HSE06+SOC gives conduction electrons in Sr$_{4}$BaO$_{5}$ (space group C2/m) a Seebeck coefficient at 900 K (doping 1e+18 per cm³) of -658 μV/K, a Seebeck coefficient at 900 K (doping 1e+19 per cm³) of -460 μV/K, a Seebeck coefficient at 900 K (doping 1e+20 per cm³) of -266 μV/K and a Seebeck coefficient at 900 K (doping 1e+21 per cm³) of -99 μV/K. HSE06 hybrid DFT predicts that holes in β-ErLiO$_{2}$ has a Seebeck coefficient at 900 K (doping 1e+18 per cm³) of 840 μV/K, a Seebeck coefficient at 900 K (doping 1e+19 per cm³) of 642 μV/K, a Seebeck coefficient at 900 K (doping 1e+20 per cm³) of 444 μV/K and a Seebeck coefficient at 900 K (doping 1e+21 per cm³) of 245 μV/K. HSE06+SOC predicts that holes in hafnium oxide (space group Pca2$_{1}$) has a Seebeck coefficient at 900 K (doping 1e+18 per cm³) of 829 μV/K, a Seebeck coefficient at 900 K (doping 1e+19 per cm³) of 631 μV/K, a Seebeck coefficient at 900 K (doping 1e+20 per cm³) of 434 μV/K and a Seebeck coefficient at 900 K (doping 1e+21 per cm³) of 245 μV/K. HSE06+SOC gives holes in SnSr$_{3}$Se$_{4}$ (space group P4/mmm) a Seebeck coefficient at 900 K (doping 1e+18 per cm³) of 502 μV/K, a Seebeck coefficient at 900 K (doping 1e+19 per cm³) of 324 μV/K and a Seebeck coefficient at 900 K (doping 1e+20 per cm³) of 136 μV/K. r²SCAN+SOC gives holes in chalcopyrite CdSiSb$_{2}$ (remark: The undoped crystal's own electrons and holes change the coefficient by 10 μV/K or more up to 10¹⁹ per cm³ at 900 K, and the second set's often at heavier doping and lower temperature too. Those values hang on the gap, and on giving electrons and holes the same relaxation time. r2SCAN usually makes a gap too narrow. HSE06 gives these bands a gap of 0.84 eV) a Seebeck coefficient at 900 K (doping 1e+18 per cm³) of 139 μV/K, a Seebeck coefficient at 900 K (doping 1e+19 per cm³) of 351 μV/K, a Seebeck coefficient at 900 K (doping 1e+20 per cm³) of 195 μV/K and a Seebeck coefficient at 900 K (doping 1e+21 per cm³) of 86 μV/K. r²SCAN+SOC gives conduction electrons in zinc molybdate (space group C2/c) a Seebeck coefficient at 900 K (doping 1e+18 per cm³) of -787 μV/K, a Seebeck coefficient at 900 K (doping 1e+19 per cm³) of -589 μV/K, a Seebeck coefficient at 900 K (doping 1e+20 per cm³) of -391 μV/K and a Seebeck coefficient at 900 K (doping 1e+21 per cm³) of -196 μV/K. r²SCAN+SOC predicts that holes in C12H10Cl2HgN2O4 (space group P-1) has a Seebeck coefficient at 900 K (doping 1e+18 per cm³) of 725 μV/K, a Seebeck coefficient at 900 K (doping 1e+19 per cm³) of 527 μV/K, a Seebeck coefficient at 900 K (doping 1e+20 per cm³) of 329 μV/K and a Seebeck coefficient at 900 K (doping 1e+21 per cm³) of 135 μV/K. HSE06+SOC gives holes in ZnSrAsF (space group P4/nmm) a Seebeck coefficient at 900 K (doping 1e+18 per cm³) of 694 μV/K, a Seebeck coefficient at 900 K (doping 1e+19 per cm³) of 497 μV/K, a Seebeck coefficient at 900 K (doping 1e+20 per cm³) of 302 μV/K and a Seebeck coefficient at 900 K (doping 1e+21 per cm³) of 120 μV/K. HSE06+SOC gives holes in SnAg$_{2}$BaSeS$_{3}$ (space group P1) a Seebeck coefficient at 900 K (doping 1e+18 per cm³) of 535 μV/K, a Seebeck coefficient at 900 K (doping 1e+19 per cm³) of 339 μV/K and a Seebeck coefficient at 900 K (doping 1e+20 per cm³) of 158 μV/K. r²SCAN+SOC predicts that holes in alpha-SnO (space group P4/nmm) (remark: The undoped crystal's own electrons and holes change the coefficient by 10 μV/K or more up to 10²⁰ per cm³ at 300 K, up to 10²⁰ at 600 K and up to 10²⁰ at 900 K, and the second set's often at heavier doping and lower temperature too. Those values, of which some even have their sign reversed, hang on the gap, and on giving electrons and holes the same relaxation time. r2SCAN usually makes a gap too narrow. HSE06 gives these bands a gap of 0.27 eV) has a Seebeck coefficient at 900 K (doping 1e+18 per cm³) of -80 μV/K, a Seebeck coefficient at 900 K (doping 1e+19 per cm³) of -72 μV/K, a Seebeck coefficient at 900 K (doping 1e+20 per cm³) of 23 μV/K and a Seebeck coefficient at 900 K (doping 1e+21 per cm³) of 95 μV/K. HSE06+SOC predicts that conduction electrons in SrNaAs (space group P$\bar{6}$2m) has a Seebeck coefficient at 900 K (doping 1e+18 per cm³) of -403 μV/K, a Seebeck coefficient at 900 K (doping 1e+19 per cm³) of -217 μV/K and a Seebeck coefficient at 900 K (doping 1e+20 per cm³) of -105 μV/K. HSE06+SOC predicts that holes in Sn$_{4}$GeTe$_{5}$ (space group I4) has a Seebeck coefficient at 900 K (doping 1e+18 per cm³) of 105 μV/K, a Seebeck coefficient at 900 K (doping 1e+19 per cm³) of 258 μV/K, a Seebeck coefficient at 900 K (doping 1e+20 per cm³) of 224 μV/K and a Seebeck coefficient at 900 K (doping 1e+21 per cm³) of 86 μV/K. r²SCAN+SOC predicts that conduction electrons in Al$_{2}$CS (space group I$\bar{4}$2d) has a Seebeck coefficient at 900 K (doping 1e+18 per cm³) of -522 μV/K, a Seebeck coefficient at 900 K (doping 1e+19 per cm³) of -328 μV/K and a Seebeck coefficient at 900 K (doping 1e+20 per cm³) of -166 μV/K. r²SCAN+SOC predicts that holes in Ru$_{2}$Ge$_{3}$ (space group Pbcn) (remark: The undoped crystal's own electrons and holes change the coefficient by 10 μV/K or more up to 10¹⁸ per cm³ at 600 K and up to 10¹⁹ at 900 K, and the second set's often at heavier doping and lower temperature too. Those values hang on the gap, and on giving electrons and holes the same relaxation time. In the DFT code and without spin-orbit coupling, HSE06 gives these bands a gap of 0.87 eV) has a Seebeck coefficient at 900 K (doping 1e+18 per cm³) of 243 μV/K, a Seebeck coefficient at 900 K (doping 1e+19 per cm³) of 268 μV/K, a Seebeck coefficient at 900 K (doping 1e+20 per cm³) of 143 μV/K and a Seebeck coefficient at 900 K (doping 1e+21 per cm³) of 67 μV/K. HSE06+SOC predicts that conduction electrons in TiSrGeO$_{5}$ (space group P2$_{1}$/c) has a Seebeck coefficient at 900 K (doping 1e+18 per cm³) of -746 μV/K, a Seebeck coefficient at 900 K (doping 1e+19 per cm³) of -548 μV/K, a Seebeck coefficient at 900 K (doping 1e+20 per cm³) of -353 μV/K and a Seebeck coefficient at 900 K (doping 1e+21 per cm³) of -177 μV/K. HSE06+SOC predicts that conduction electrons in sulvanite-type copper tantalum selenide has a Seebeck coefficient at 900 K (doping 1e+18 per cm³) of -740 μV/K, a Seebeck coefficient at 900 K (doping 1e+19 per cm³) of -542 μV/K, a Seebeck coefficient at 900 K (doping 1e+20 per cm³) of -343 μV/K and a Seebeck coefficient at 900 K (doping 1e+21 per cm³) of -148 μV/K. HSE06+SOC predicts that holes in aluminum vanadate (space group I$\bar{4}$) has a Seebeck coefficient at 900 K (doping 1e+18 per cm³) of 859 μV/K, a Seebeck coefficient at 900 K (doping 1e+19 per cm³) of 660 μV/K, a Seebeck coefficient at 900 K (doping 1e+20 per cm³) of 462 μV/K and a Seebeck coefficient at 900 K (doping 1e+21 per cm³) of 263 μV/K. r²SCAN+SOC gives holes in Y$_{4}$Te$_{2}$SeS$_{4}$ (space group C2/m) a Seebeck coefficient at 900 K (doping 1e+18 per cm³) of 732 μV/K, a Seebeck coefficient at 900 K (doping 1e+19 per cm³) of 539 μV/K, a Seebeck coefficient at 900 K (doping 1e+20 per cm³) of 341 μV/K and a Seebeck coefficient at 900 K (doping 1e+21 per cm³) of 143 μV/K. r²SCAN+SOC predicts that conduction electrons in strontium magnesium pyrophosphate (space group P2$_{1}$/c) has a Seebeck coefficient at 900 K (doping 1e+18 per cm³) of -544 μV/K, a Seebeck coefficient at 900 K (doping 1e+19 per cm³) of -347 μV/K and a Seebeck coefficient at 900 K (doping 1e+20 per cm³) of -162 μV/K. r²SCAN+SOC gives conduction electrons in InAgP$_{2}$Se$_{6}$ (space group P$\bar{3}$1c) (remark: The undoped crystal's own electrons and holes change the coefficient by 10 μV/K or more up to 10¹⁸ per cm³ at 900 K, and the second set's often at heavier doping and lower temperature too. Those values hang on the gap, and on giving electrons and holes the same relaxation time. r2SCAN usually makes a gap too narrow. HSE06 gives these bands a gap of 1.42 eV) a Seebeck coefficient at 900 K (doping 1e+18 per cm³) of -435 μV/K, a Seebeck coefficient at 900 K (doping 1e+19 per cm³) of -264 μV/K and a Seebeck coefficient at 900 K (doping 1e+20 per cm³) of -117 μV/K. r²SCAN+SOC gives holes in palmierite-type Nb$_{2}$Ba$_{3}$O$_{8}$ a Seebeck coefficient at 900 K (doping 1e+18 per cm³) of 859 μV/K, a Seebeck coefficient at 900 K (doping 1e+19 per cm³) of 661 μV/K, a Seebeck coefficient at 900 K (doping 1e+20 per cm³) of 462 μV/K and a Seebeck coefficient at 900 K (doping 1e+21 per cm³) of 264 μV/K. r²SCAN+SOC predicts that holes in AgErGe (space group P$\bar{6}$2m) (remark: The undoped crystal's own electrons and holes change the coefficient by 10 μV/K or more up to 10²⁰ per cm³ at 300 K, up to 10²¹ at 600 K and up to 10²¹ at 900 K, and the second set's often at heavier doping and lower temperature too. Those values, of which some even have their sign reversed, hang on the overlap, and on giving electrons and holes the same relaxation time. r2SCAN can close a real gap. In the DFT code and without spin-orbit coupling, HSE06 gives these bands no gap) has a Seebeck coefficient at 900 K (doping 1e+18 per cm³) of -8 μV/K, a Seebeck coefficient at 900 K (doping 1e+19 per cm³) of -7 μV/K, a Seebeck coefficient at 900 K (doping 1e+20 per cm³) of 0 μV/K and a Seebeck coefficient at 900 K (doping 1e+21 per cm³) of 54 μV/K. r²SCAN+SOC gives conduction electrons in GaSrSbO$_{5}$ (space group C2/c) a Seebeck coefficient at 900 K (doping 1e+18 per cm³) of -502 μV/K, a Seebeck coefficient at 900 K (doping 1e+19 per cm³) of -306 μV/K and a Seebeck coefficient at 900 K (doping 1e+20 per cm³) of -132 μV/K. r²SCAN+SOC predicts that holes in GaLi$_{5}$S$_{4}$ (space group P2$_{1}$/m) has a Seebeck coefficient at 900 K (doping 1e+18 per cm³) of 693 μV/K, a Seebeck coefficient at 900 K (doping 1e+19 per cm³) of 495 μV/K, a Seebeck coefficient at 900 K (doping 1e+20 per cm³) of 302 μV/K and a Seebeck coefficient at 900 K (doping 1e+21 per cm³) of 143 μV/K.